Simulation summary

compound & symmetry & system & method & remark & mean density of states in a window of roughly ±0.2 eV centred on E_F [states/eV per atom] \\
\hline
ordered Ga0.5Al0.5Sb & P6_3mc & - & r²SCAN & doubtful & 0.235 \\
ZrV2C & Cmcm & -1.2% (010) biaxial strain & v2-sregTM & - & 0.732 \\